DFT results

Formula & Symmetry & Functional & Compression modulus [GPa] \\
\hline
rhombohedral B$_{7}$AsP$_{6}$ & R3, No. 146 & r2SCAN & 165 \\
Sm5Ag2Sb & I4/mcm & r2SCAN+rVV10 & 59 \\
Pb2O3 & P21/c & r2SCAN & 28 \\
monoclinic SbO$_{5}$P & C2/c, No. 15 & r2SCAN & 101 \\
triclinic Cu$_{47}$PdGe$_{6}$ & P1, No. 1 & r2SCAN & 153 \\
RbHf2Zr2N5 & R3m & r2SCAN & 173 \\
KAl5O2N4 & I-4m2 & r2SCAN+rVV10 & 147 \\
orthorhombic YFeO3 & Pnma & PBEsol & 181 \\